First-principles data

compound, space group, system, functional, remark, ionization potential [eV]
Li2GaAlO4, C2/m, "(010) surface, 4.3 Å film", PBEsol, -, 5.37
Sc2GaN3, P-3m1, "(10-10) surface, 10.8 Å film", PBEsol, -, 4.35
WSSe, P-3m1, "sheet, 2 layers", PBE+D3(BJ), doubtful, 4.31
NaAuSe, P6_3/mmc, "(11-20) slab, film 4.4 angstroms in thickness", revPBE+D3, -, 3.35